CsCNS [Pnma] / DFT (PBEsol) / energy of formation -0.47 eV per atom [experiment: formation enthalpy -50 kcal/mol (298 K, thiocyanate)]
PbTiO$_3$ (lead titanate) [Amm2] / PBE0 / calculated smallest direct gap 4.567 eV
GeSiO$_4$ [Cmmm] / rigid-ion Morse (force field) / lowest optical phonon at the zone centre (negative if imaginary) 189.3 cm⁻¹
CdMg$_2$ZnO$_4$ [Amm2] / PET-OMAD-S (machine-learned potential) / volume 13.5 Å³ per atom
Cd$_3$SeTe$_2$ [P$\bar{3}$m1] / DFT (PBE) / energy of formation -0.33 eV per atom
ZrGeO4 [P-4m2] / DFT (PBEsol) / lowest optical phonon at the zone centre (negative if imaginary) -79.22 cm⁻¹
Fe$_5$Co$_4$Pd [P4/m], -1.6% [110] uniaxial strain / PET-OMat-S (machine-learned potential) / energy relative to the unstrained cell 0.655 meV/atom / uniaxial stress, positive in tension -1.067 GPa
Li$_2$Pb$_5$ [P4/mbm] / PET-OMAD-S (machine-learned potential) / energy of formation -0.12 eV per atom
HfWVC2 [R3m] / DFT (PBE) / density of states within about 0.2 eV of the Fermi level 0.315 states/eV per atom
In$_5$PAs$_4$ [R3m] / PET-MAD-S 1.6 (machine-learned potential) / lowest optical phonon at the zone centre (negative if imaginary) 31.16 cm⁻¹
Fe$_4$Ni [Fmmm], (001)-plane biaxial strain: -1% / DFT-LDA / lattice constant a 2.780 Å / lattice constant b 3.798 Å / lattice constant c 19.39 Å / density 9.152 g/cm³ / mean distance to the nearest neighbour 2.353 Å / shortest distance from Ni to its first shell of neighbours 2.353 Å
SiGe [Imm2] / DFT (PBE) / bulk modulus 75 GPa
HfSi5C6 [P3m1] / DFT (PBEsol) (remark: doubtful) / mean electron mass 1.08 electron masses
In$_3$GaNSb$_3$ [Amm2] / r2SCAN meta-GGA / volume 27.9 Å³ per atom
Y2O3 [P21/m] / r2SCAN meta-GGA / shortest distance from Y to another atom 2.189 Å
Zn$_3$S$_2$Se [C222] / PBE+D3(BJ) / bulk modulus 80 GPa